Calculated properties

Task: estimate the r²SCAN+U result for TlCdCrF5 in Pmmm.
Answer: net magnetization 0.00 μ_B/atom

Task: estimate the PBE result for Y5Mo2O12 in C2/m.
Answer: enthalpy of formation -3.08 eV/atom